compound; case; method; mean separation of the defect's lithium atom from 4 neighbouring nitrogen atoms [Å]
wurtzite gallium nitride; iron atom occupying a gallium lattice site paired with a lithium atom occupying a gallium lattice site, charge state -2, Cs symmetry; PBEsol at r2SCAN's lattice; 2.032